Calculations on aniline on the bare ZrN(100) surface (not dissociated, surface concentration 0.73E14 cm-2) with r2SCAN+rVV10 in VASP (remark: this method missed its lab check) yield an electronic adsorption energy ΔE_ads, exothermic negative of -1.69 eV.
Calculations on Ti(CH3)Cl3 adsorbed on Al-terminated Al3Ti(110) precovered with 10.0 Cl per nm² (1.4 nm² cell) with optB88-vdW//rev-vdW-DF2 (remark: the same calculation in rev-vdW-DF2 missed its lab check on clean surfaces; the surface itself rearranges; an adsorbed state may be short-lived; the layer has a lower arrangement that the search missed; may include a further rebuilding of the surface) yield an adsorbate binding energy (negative = attractive) of -0.59 eV.
Calculations on atomic N adsorbed on TiN(111), with a full layer of F in the places of the next N (adsorbate density 1.08 nm^-2) with vdW-DF2 (remark: not checked against measurements; an idealized termination; a bond of the surface opens) yield an electronic adsorption energy ΔE_ads, exothermic negative of -6.13 eV and an adsorption energy E_ads, with ½ E(N2) as the adsorbate reference of -1.02 eV.
Calculations on SiH3Cl adsorbed on Ni-terminated δ-Ni2Si(100) (axes b < a < c) precovered with 2.9 CH2CHCH2 per nm² (lateral cell area: 1.05 nm²) with RPBE//rev-vdW-DF2 (remark: the same calculation in rev-vdW-DF2 missed its lab check on clean surfaces; the layer rearranges into a higher form than its reference, and a lower one may exist) yield an adsorbate binding energy (negative = attractive) of -0.13 eV.
Calculations on SiH3CH3 adsorbed on Si-terminated PtSi(011) (axes b < a < c) with 7.6 F per nm² adsorbed beforehand (lateral cell area: 1.58 nm²) with rev-vdW-DF2 (remark: this method missed its lab check on clean surfaces; the surface itself rearranges; the layer rearranges into a lower form than its reference; it may split as it lands; the layer has a lower arrangement that the search missed; may include a further rebuilding of the surface) yield an adsorbate binding energy (negative = attractive) of -0.49 eV.
Calculations on EtSH adsorbed on Si(111), with one OH on each top Si atom (not dissociated, surface concentration 0.87E14 cm-2) with RPBE-D3//r2SCAN+rVV10 (remark: not checked against measurements; an idealized termination) yield an electronic adsorption energy ΔE_ads, exothermic negative of -0.53 eV.
With RPBE//rev-vdW-DF2, we obtain for BH2F on the (100) surface of rhodium (remark: the same calculation in rev-vdW-DF2 missed its lab check; some starts fell apart, so it may be short-lived) an adsorbate binding energy (negative = attractive) of 0.04 eV and a formation energy referenced to gas-phase BH3, HF and H2 of -1.27 eV.
With optB88-vdW//rev-vdW-DF2, we obtain for the MoCl4 adsorbate on the Si termination of Mo3Si(110) with an existing N(CH3)2 adlayer (3.7 N(CH3)2 nm⁻²) (lateral cell area: 1.35 nm²) (remark: the same calculation in rev-vdW-DF2 missed its lab check on clean surfaces; the layer rearranges into a higher form than its reference, and a lower one may exist; the search may have missed a lower arrangement of the layer) an adsorbate binding energy (negative = attractive) of -2.77 eV.
Calculations on Ru(Me-amd)2(CO)2 adsorbed on Ru(0001) (Me-amd: N,N'-dimethylacetamidinate) with optB88-vdW//rev-vdW-DF2 (remark: the same calculation in rev-vdW-DF2 missed its lab check) yield an adsorbate binding energy (negative = attractive) of -4.61 eV and an E_f [Ru(s)/CH4(g)/NH3(g)/H2O(g)/H2(g) references] of 8.07 eV.
Calculations on CH3 on the (211) surface of iridium precovered with 1.8 CH2CHCH2 species per nm² (lateral cell area: 1.09 nm²) with RPBE//rev-vdW-DF2 (remark: the same calculation in rev-vdW-DF2 missed its lab check on clean surfaces) yield an adsorbate binding energy (negative = attractive) of -1.96 eV and a coverage-induced change in adsorption energy from the clean surface (positive if weaker) of 0.22 eV.
With ωB97M-V//r2SCAN+rVV10, we obtain for ZrCl4 adsorbed on H-terminated diamond(111) (one H per surface C) (not dissociated, surface concentration 1.14E14 cm-2) (remark: not checked against measurements) an electronic adsorption energy ΔE_ads, exothermic negative of -0.49 eV.
Calculations on SiH3(NMe2) adsorbed on bare Cu(110) (not dissociated, surface concentration 0.93E14 cm-2) with r2SCAN+rVV10 (remark: this method missed its lab check; at best metastable, as a reacted form is lower in r2SCAN+rVV10) yield an electronic adsorption energy ΔE_ads, exothermic negative of -1.72 eV.